4H-silicon carbide [P6_3mc], substitutional chlorine on the carbon site next to substitutional vanadium on the silicon site, 4H polytype, charge +1, spin 3/2, on the quasi-cubic site of C and the quasi-cubic site of Si, about Cs symmetry, nucleus: C with 4 Si at 1.87 to 1.89 Å, 5.9 Å from the atom with the most spin by r²SCAN on HSE06 geometries (remark: in a test radical the isotropic part was over 25% off the all-electron value) -> isotropic ¹³C hyperfine coupling a 10.9 MHz, axial ¹³C hyperfine coupling b (A∥ = a + 2b) 0.50 MHz